DFT results

amorphous HfO2 with 6.7 F per nm², MoO2Cl2 adsorbed on a full inhibitor layer of butanethiol (bound by BuSH + F* → C4H9S* + HF; 4.2 per nm²), 1.19 nm² cell by transition-state theory on optB88-vdW//r2SCAN+rVV10 (remark: not checked against measurements; one patch of a glass that a learned potential made; the slab has a lower form; with estimated vibrations) → k<sub>B</sub> T² d ln k<sub>des</sub>/dT for molecular desorption at 400 °C 0.90 eV, decadic logarithm of the molecular desorption rate constant in s⁻¹ at 250 °C 9.3, decadic logarithm of the molecular desorption rate constant in s⁻¹ at 400 °C 11.2, decadic logarithm of the molecular desorption rate constant in s⁻¹ at 550 °C 12.5